In₅Ga₃Te₈ (indium gallium telluride) (P3m1) was studied in rev-vdW-DF2, where its volume equals 34.2 Å³ per atom.
WMo2S4Se2 (P3m1) was studied in rev-vdW-DF2, where its volume equals 19.3 Å³ per atom.
Within vdW-DF2, Be₂Sn₂P₃Bi (C2) (remark: doubtful: the gap is so narrow that the bands may be crossed or inverted) is found to have a calculated band gap of 0.08 eV.
TaSiGe (P3₁12) (-1.6% uniaxial deformation along [0001]) was studied in PBEsol, where its density of states within about 0.2 eV of the Fermi level equals 0.341 states/eV per atom, its energy relative to the unstrained cell equals 5.356 meV/atom and its uniaxial stress, positive in tension equals -7.315 GPa.
Within r2SCAN+SOC, antiperovskite Ba3SnO (Pm-3m) (-3% biaxial strain in the (001) plane) is found to have an energy relative to the unstrained cell of 17.06 meV/atom and a mean in-plane stress, positive in tension of -2.957 GPa.
Within r²SCAN, K3TaSe4 (I-42m) (remark: without LO-TO splitting) is found to have a top optical phonon of 275 cm⁻¹.
Within SevenNet-l3i5 (machine-learned potential), Hf₆ZrTiO₂ (hafnium zirconium titanium oxide) (P4/mmm) is found to have a bulk modulus of 120 GPa.
Within RPA@r2SCAN, Hf2Rh3 (I4/mmm) (remark: doubtful: it includes the strain energy of another functional's geometry) is found to have an energy of formation of -0.79 eV per atom.
the Re-W-Cr compound ReWCr₁₀ (P1̄) was studied in HISS, where its calculated band gap equals 0.00 eV.
the Hf-Ni-Ga compound Hf₆NiGa₂ (P6̄2m) (-1% uniaxial deformation along [0001]) was studied in PET-OMat-S (machine-learned potential), where its volume equals 19.3 Å³ per atom.
BaSr₃O₃ (barium strontium oxide) (Imm2) (+0.5% (001) biaxial strain) was studied in HSE06, where its volume equals 27.8 Å³ per atom.
CoNi4Cu3 (Cmmm) was studied in PET-OMat-S (machine-learned potential), where its lowest optical phonon at the zone centre (negative if imaginary) equals 125.4 cm⁻¹.